Simulation summary

barium-doped ZrO2 in the polar Pca2_1 phase, Ba on 3.12% of cation sites with compensating V_O on 1.56% of O sites, film orientation (001), biaxial strain -3%, one Zr31BaO63 SQS, switching path: uniform, via Pbcm, oxygen through the cation planes | r2SCAN+rVV10 (remark: not checked against measurements) | polarization switching barrier: 92.9 meV per formula unit | E_reversed − E_initial (dopants fixed in place): -0.1 meV per formula unit | Ps = ΔP/2 along the c axis: 59.7 μC/cm2
amorphous In-Ga-Zn oxide (In:Ga:Zn = 1:3:2), Ga atom (bonded to 5 O; 3.68 Å from the defect) at an O vacancy holding one H (charge -1; as H on metal; the missing O was bonded to 1 Ga and 3 Zn; nearest metals Ga at 1.6 Å, Zn at 1.6 Å, Ga at 2.0 Å, Ga at 3.2 Å and Ga at 3.3 Å) | r²SCAN (remark: such values missed their lab check; a learned potential made the glass; it may ionize in a larger cell; metals trap two of the electrons, and in HSE06 such forms are almost never as stable as charge +1) | ⁷¹Ga QCC (C_Q): 35.5 MHz | EFG asymmetry parameter η: 0.31
RhH(PF3)4_ads + H_ads → Rh(PF3)4_ads + H2_ads over MnP-type RhSi(011) with Si termination (cell axes b < a < c) | RPBE//rev-vdW-DF2 | E_act vs. separately adsorbed reactants: 1.11 eV
B31 nickel monosilicide, vacancy–tungsten complex (V(Ni)–W(Ni)), ground-state configuration along the migration path | r²SCAN (remark: a rival form or path lies close; not checked against measurements) | V_rel: 4.9 Å^3
oxygen vacancy defect in an amorphous Al2O3 capacitor with top and bottom TaN(001) electrodes and 4.8 more oxygen atoms per nm², interface #1, 4.1 Å from the electrode's outermost atomic layer, in amorphous Al2O3, CN = 3 (Al), 8.0×10¹³/cm² | LAK (remark: one site in one model) | number of electrons transferred from the defect to the electrode (Bader): 0.00
Al2(NiPr2)2H4 sublimation, molecular crystal, sp. gr. C2/c, Z(primitive) = 2 | rev-vdW-DF2 (remark: this method missed its lab check on differences between like compounds; this functional's sublimation energies depend on the pseudopotentials) | static sublimation energy without vibrational contributions: 123.8 kJ mol⁻¹ | solid-to-gas enthalpy change at 298 K: 120.6 kJ mol⁻¹ | E_coh (relative to isolated molecules at the in-crystal geometry): 125.1 kJ mol⁻¹ | monomer relaxation energy E(optimized) − E(crystal geometry): -1.3 kJ mol⁻¹
indium gallium zinc oxide in #160, zinc-site arsenic, ordered host, defect charge +3, defect density 1E20/cm³, carrier scattering of phonons omitted, direction-averaged | HSE06 (partly with r2SCAN force constants) + T-matrix and Boltzmann transport (remark: the same calculation in r2SCAN missed its lab check on dopants that give free carriers; the defect's scattering is probably a little low; the real, disordered material conducts heat much less well) | lattice thermal conductivity (T = 300 K, boundary mean free path Λb = 20 nm): 4.49 W/(m K) | lattice thermal conductivity (T = 300 K, boundary mean free path Λb = 100 nm): 7.06 W/(m K) | lattice thermal conductivity (T = 300 K, boundary mean free path Λb = 1000 nm): 11.4 W/(m K)
gas-phase dissociative electron attachment e⁻ + Mo(NtBu)(NMe2)2 → Mo(NMe2)2 + NtBu⁻ | PBE0-D3(BJ)//ωB97X-D3(BJ) (remark: not checked against measurements; the double hybrid and the other functionals disagree; a ground state's spin is unsure) | reaction threshold energy from thermochemistry at 0 K: 4.14 eV
B1 Ni6 Si2 in #189, r2SCAN lattice parameters and atomic positions | HSE06 + Boltzmann transport with a constant mean free path (remark: not checked against measurements) | transverse ordinary magnetoresistance Δρ/ρ0 (three-axis mean, B × mean free path = 100 T·nm): 1.1 % | transverse ordinary magnetoresistance Δρ/ρ0 (three-axis mean, B × mean free path = 1000 T·nm): 36 % | orbital contribution to the longitudinal magnetoresistance at Bλ = 100 T nm, averaged over x, y and z: 0.45 % | orbital contribution to the longitudinal magnetoresistance at Bλ = 1000 T nm, averaged over x, y and z: 12 %
the reaction Al(N(CH3)2)3* → Al(N(CH3)2)2* + N(CH3)2* on Al-terminated RuAl(100) | r2SCAN+rVV10//rev-vdW-DF2 (remark: the same calculation in rev-vdW-DF2 missed its lab check) | ETS − EIS, with the adsorbed reactant as initial state: 0.93 eV | apparent activation energy relative to the gas-phase reactant: -2.19 eV
gaseous B(SiH3)⁺, doublet, cation of: (silyl)boron | ωB97X-D3(BJ) | r(B-Si): 2.125 Å
Ru(0001) slab with an ordered (2×2) overlayer of O adatoms in threefold hcp positions (¼ monolayer), C atom (bonded to 2 O and C) of intact adsorbed tBuCOOH, θ = 0.99 nm⁻² | PBEsol ΔSCF on r2SCAN+rVV10 geometries (remark: its lab check passed, but had no case like this) | C 1s binding energy (referenced to the Fermi level, calibrated to one measured line): 287.35 eV
AlMe2(OiPr) adsorbed on bare Ta(110), molecular adsorption, coverage 0.81 nm⁻² | r2SCAN+rVV10 (remark: at best metastable, as a reacted form is lower in r2SCAN+rVV10) | energy cost of deforming the surface to its adsorbed geometry: 0.44 eV | E(adsorbate in adsorbed geometry) − E(relaxed free adsorbate): 1.58 eV | interaction energy (E_int) of the distorted fragments, adsorbate and surface: -5.00 eV | ΔEc,nl on adsorption (nonlocal dispersion term): -0.63 eV
gas-phase dissociative ionization e⁻ + Ru(allyl)Br(CO)2 → Ru(allyl)(CO)2 + Br⁺ + 2 e⁻ | B2GP-PLYP-D3(BJ)//ωB97X-D3(BJ) (remark: not checked against measurements) | reaction threshold energy from thermochemistry at 0 K: 14.36 eV
the gas-phase silylation RhCl(CO)2 + Si2H6 → Rh(SiH3)(CO)2 + SiH3Cl | transition-state theory with Eckart tunneling on PBE0-D3(BJ)//ωB97X-D3(BJ) (remark: not checked against measurements; in ωB97M-V at 300 °C it's limited by collisions, so only an upper bound; overstated, as the saddle lies below the reactants) | log₁₀ of the second-order rate constant (cm³ molecule⁻¹ s⁻¹) in the infinite-pressure limit at 100 °C: -9.5 | log₁₀ of the second-order rate constant (cm³ molecule⁻¹ s⁻¹) in the infinite-pressure limit at 200 °C: -9.4 | log₁₀ of the second-order rate constant (cm³ molecule⁻¹ s⁻¹) in the infinite-pressure limit at 300 °C: -9.4 | log₁₀ of the second-order rate constant (cm³ molecule⁻¹ s⁻¹) in the infinite-pressure limit at 400 °C: -9.4
molybdenite (molybdenum disulfide) in #194, sulfur-site bromine | r2SCAN+rVV10 with HSE06 band edges (remark: this method missed its lab check) | most positive stable charge: 1 e
pseudomorphic copper on zinc (0001), θ = 1 ML | r2SCAN+rVV10 | WF: 5.01 eV | shortest distance between the first layer and substrate Zn atoms: 2.57 Å | Bader charge q per atom, first atomic layer: -0.08 e | absolute Hirshfeld spin moment per atom of the top layer: 0.00 Bohr magnetons | εd − EF (top layer): -2.58 eV
Ni3 Sn1 in #59, averaged over crystallographic orientations, no grain boundaries, Fuchs-Sondheimer p = 0, b > a | PBEsol + a Boltzmann size-effect model (remark: not checked against measurements; its bulk resistivity comes from a calculation that missed its lab check) | electrical resistivity at T = 295 K for a square cross-section interconnect line with 5 nm width: 28.0 μΩ·cm | electrical resistivity at T = 295 K for a square cross-section interconnect line with 10 nm width: 17.7 μΩ·cm | electrical resistivity at T = 295 K for a square cross-section interconnect line with 20 nm width: 12.5 μΩ·cm | electrical resistivity at T = 295 K for a square cross-section interconnect line with 50 nm width: 9.37 μΩ·cm
a Ga dangling bond (backed by two As and one O) near the interface of Al2O3 on cation-terminated In0.5Ga0.5As(001), 0.5 Å into the In0.5Ga0.5As from interface 2, the lower cation-terminated (001) face of In0.5Ga0.5As against Al2O3, total charge 0, reaction: Ga-H + H′2 → Ga-H′ + HH′ | RPBE (remark: one path at one site in one model; not checked against measurements) | transition-state energy relative to the isolated neutral passivated site and gas-phase H2: 1.14 eV | relative energy of the final state (zero = neutral passivated site alone + H2 gas): 0.51 eV
SiCl2 adsorbed on Si-terminated CoSi2(111) precovered with 10.8 O per nm², 1.12 nm² cell | RPBE//rev-vdW-DF2 (remark: the same calculation in rev-vdW-DF2 missed its lab check on clean surfaces; the surface itself rearranges; the layer rearranges into a lower form than its reference; an adsorbed state may be short-lived; the layer has a lower arrangement that the search missed; may include a further rebuilding of the surface) | E_ads (negative if bound): -0.12 eV | shift in adsorption energy vs. the clean surface (positive if weaker): 1.48 eV
the gas-phase dissociative electron attachment e⁻ + BMeI2 → BMeI⁻ + I | B2GP-PLYP-D3(BJ)//ωB97X-D3(BJ) (remark: not checked against measurements) | reaction threshold energy from thermochemistry at 0 K: 2.58 eV
amorphous InGaZnO_x (In/Ga/Zn molar ratio 2/2/1), In atom (bonded to 5 O at 2.07 to 2.25 Å), pristine, quenched model 1 | LAK on r2SCAN geometries (remark: such values missed their lab check, which had only other elements; a learned potential made the glass) | ¹¹⁵In quadrupole coupling C_Q (eQV_zz/h): 307 MHz
Mg3Ru2 in P4132, r2SCAN structure | r2SCAN+SOC | ρ₀ × λ, isotropic constant electron mean free path: 32.1 ×10⁻¹⁶ Ω m²
antipolar orthorhombic (Pbca) Hf0.5Zr0.5O2 with Dy on 12.5% of the cation sites and compensating vacancies on 3.12% of the O sites, stress-free, one quasi-random Hf14Zr14Dy4O62 cell | LDA (remark: not checked against measurements) | energy relative to the polar orthorhombic Pca2_1 phase: 0.1 meV per formula unit
Lu adatom on Al-terminated L12 Al3Lu(110), lowest-energy termination, no surface reconstruction | r²SCAN (remark: this method missed its lab check on pure metals' adatoms; its lowest form is Lu on Al's site plus Al adatom; uses lower magnetic states in which it wasn't relaxed; this ideal face wouldn't be stable in equilibrium) | energy barrier to migration at right angles to [001]: 1.13 eV | ΔEf + ΔEm for diffusive transport perpendicular to [001], stoichiometric crystal at 300 °C: 1.96 eV | migration energy perpendicular to [001] referenced to the lowest metastable state on the path: 1.05 eV
a-InGaO (In:Ga = 2:1), O atom (bonded to 4 In; 3.39 Å from the defect) at an O vacancy (charge 0; the missing O was bonded to 2 In and 1 Ga; nearest metals In at 1.7 Å, In at 1.7 Å, Ga at 2.6 Å, Ga at 3.1 Å and Ga at 3.3 Å) | LAK on r2SCAN geometries (remark: such values missed their lab check; a learned potential made the glass; it may ionize in a larger cell) | ¹⁷O quadrupolar coupling constant C_Q: 1.82 MHz
surface reaction CH3CCHC(CH2)O(ads) + O(ads) → CH2CCHC(CH2)O(ads) + OH(ads) on Mo(110) | rev-vdW-DF2 (remark: not checked against measurements) | surface reaction energy ΔE, each adsorbate in its own cell: 0.94 eV
gas-phase reaction Y(OiPr)3 + NH3 → Y(NH2)(OiPr)2 + iPrOH | transition-state theory on ωB97M-V//PBE0-D3(BJ) (remark: not checked against measurements; the saddle lies below the separated products; the reactants first form a complex; the barrier from the reactants' complex may be much higher) | log10 of the pseudo-first-order rate constant in s⁻¹ at 100 Pa of co-reactant and 200 °C: -0.8 | log10 of the pseudo-first-order rate constant in s⁻¹ at 100 Pa of co-reactant and 300 °C: 0.8 | log10 of the pseudo-first-order rate constant in s⁻¹ at 100 Pa of co-reactant and 400 °C: 1.9
w-aluminum nitride, nitrogen-site chlorine, charge 0, atom: Al with 4 N at 1.89 to 2.06 Å, 1 Cl at 2.12 Å and 3 Al at 2.58 Å, 2.1 Å from the defect | HSE06 ΔSCF on r2SCAN geometries (remark: such values missed their lab check, which had only other elements) | EB(Al 2p) − EB(Al 2p, perfect crystal): 0.07 eV
the aqueous cleavage of the Si-O bond of Si(OPO(OH)2)(OSiH3)2-OSiH3 (a cluster model of SiO2) by water (helped by H3PO4), 3 further explicit waters, etchant at 1 mol/L, associative path | ωB97M-V/C-PCM//B3LYP-D4 (remark: this method missed its lab check) | ΔG(separated reactants → reactant complex) at 25 °C: 4.0 kJ mol⁻¹ | Gibbs energy of activation Δ‡G for TS1 measured from the isolated reactants (formation of the Si-O bond, 25 °C): 39.2 kJ mol⁻¹ | ΔG for forming the first intermediate, an adduct, from the separate reactants at 25 °C: 39.9 kJ mol⁻¹ | ΔG‡ of TS2 (2 H transfers) measured from the separated reactants at 25 °C: 34.6 kJ mol⁻¹ | ΔG of the second intermediate vs. separated reactants (adduct, 25 °C): 24.9 kJ mol⁻¹ | G_rel of the 3rd intermediate (adduct, T = 25 °C, zero at isolated reactants): 37.5 kJ mol⁻¹
bare Cu(111), reaction AlMe3 → C3H8Al* + H* (by C-H scission; AlMe3 = trimethylaluminium) at a full inhibitor layer of acetic acid (bound by AcOH → C2H3O2* + ½ H2; 6.7 per nm²), less one molecule per cell,, 1.48 nm² cell, gas at 10 Pa | transition-state theory on r2SCAN+rVV10 (remark: not checked against measurements; the inhibitors move aside, over an unknown barrier; with estimated vibrations) | log10(A / s⁻¹) for the reaction from the adsorbed state at 250 °C: 12.9 | log10 of the forward rate constant from the adsorbed state (s⁻¹) at 250 °C: -1.2
alpha-alumina in #167, aluminum-site iron, charge -1, spin 2, about C1 symmetry, nucleus: O with 3 Al at 1.81 to 1.93 Å and 1 Fe at 2.14 Å, 2.14 Å from the atom with the most spin, mean of 3 alike | HSE | ¹⁷O hyperfine coupling (Axx + Ayy + Azz)/3: -10.2 MHz | ¹⁷O axial hyperfine parameter b with A∥ = a + 2b: -2.22 MHz | ¹⁷O quadrupole coupling constant: 2.54 MHz | EFG asymmetry parameter η: 0.66 | net spin within the atom's Voronoi cell: 0.046 electrons | s-projected spin magnetization within the atom's PAW sphere: 0.005 electrons